Calculated properties

## HfZrSeO5 (Pm)
r²SCAN50 results
calculated VBM–CBM gap: 4.6 eV

## stannite CuMn2InSe4, under uniaxial strain of +1% in the [110] direction, other dimensions fixed
DFT-r2SCAN results
calculated VBM–CBM gap: 1.1 eV

## W18O49 (P2/m), +1.5% biaxial strain in the (001) plane, other dimensions held
HSE12 results
calculated VBM–CBM gap: 0.0 eV

## indium oxide (Pnma)
DFT-HSE06 results
calculated VBM–CBM gap: 1.7 eV
measured: In2O3 (cubic, Ia-3): band gap = 2.8 eV

## chalcopyrite copper gallium diselenide
r²SCAN0 results
calculated VBM–CBM gap: 2.2 eV
measured: band gap = 1.68 eV (chalcopyrite)

## ordered Mg0.5Cd0.5Se (P3m1)
PBE0@PBE results
calculated VBM–CBM gap: 2.9 eV

## Ni2B (I4/mcm)
AM05 results
calculated VBM–CBM gap: 0.0 eV
measured: band gap = 0 eV (metallic, no gap)

## Bi3NbO7 (C2221)
DFT (LDA) results
calculated VBM–CBM gap: 2.0 eV

## niobium disulfide (R-3m), under uniaxial strain of -3% in the [11-20] direction, other dimensions fixed
HISS results
calculated VBM–CBM gap: 0.0 eV
measured: unstrained NbS2 (2H, P63/mmc): band gap = 0 eV (a metal, no gap)

## NaAuC2 (P4/mmm), under biaxial strain of +2% in the (001) plane, other dimensions fixed
DFT-HSE06 results
calculated VBM–CBM gap: 2.2 eV

## Ta2Nb2MoP5 (P-6m2), P-6m2 ordering, 7% unlike pairs
DFT-PBEsol results
calculated VBM–CBM gap: 0.0 eV

## Fe3Co2 (P-3m1)
BEEF-vdW results
calculated VBM–CBM gap: 0.0 eV

## Cu2CdSiSe2Te2 (Fmm2)
r²SCAN50 results
calculated VBM–CBM gap: 3.5 eV

## germanium diselenide (P21/c), keeping the SiSe2 lattice
PBE0 results
calculated VBM–CBM gap: 3.1 eV
measured: unstrained GeSe2 (amorphous): optical gap = 2.24 eV (298 K, approximate)

## Zn3Si2GeP6 (C2)
r²SCANh results
calculated VBM–CBM gap: 1.4 eV

## Mn3Fe2Pd (P3m1)
DFT-HSE06 results
remark: not the ground state
calculated VBM–CBM gap: 0.0 eV